Simulation summary

At the HSE06 level, a pair made of a nitrogen self-interstitial and a silicon atom occupying an aluminum lattice site in wurtzite aluminium nitride (charge +1, spin 1/2, about Cs symmetry, nucleus: Al with 4 N at 1.86 to 1.88 Å, 2.9 Å from the atom with the most spin) (remark: the isotropic part lacks core polarization) shows an aluminum-27 A-tensor principal value closest to zero of -12.0 MHz, an aluminum-27 A-tensor principal value ranked second by magnitude of -13.4 MHz and a largest-magnitude principal component of A(²⁷Al) of -13.6 MHz.
At the HSE06 level, Cd on Al's site in α-Al2O3 [R-3c] (charge +1, spin 1, about C3 symmetry, nucleus: Al with 6 O at 1.84 to 2.01 Å, 2.01 Å from the atom with the most spin) (remark: the isotropic part lacks core polarization) shows an aluminum-27 A-tensor principal value closest to zero of -5.82 MHz, an aluminum-27 A-tensor principal value ranked second by magnitude of -6.32 MHz and a largest-magnitude principal component of A(²⁷Al) of -6.32 MHz.
According to HSE06, Al on Hf's site next to Ti on Hf's site in HfZrO4 [Pc] (polar orthorhombic phase, Hf and Zr in alternate (001) planes, charge 0, spin 1/2, about C1 symmetry, nucleus: Al with 6 O at 1.87 to 2.02 Å, part of the defect, 1.87 Å from the atom with the most spin) (remark: a lower, rearranged state exists; the isotropic part lacks core polarization) has an aluminum-27 A-tensor principal value closest to zero of -28.6 MHz, an aluminum-27 A-tensor principal value ranked second by magnitude of -32.1 MHz and a largest-magnitude principal component of A(²⁷Al) of -32.4 MHz.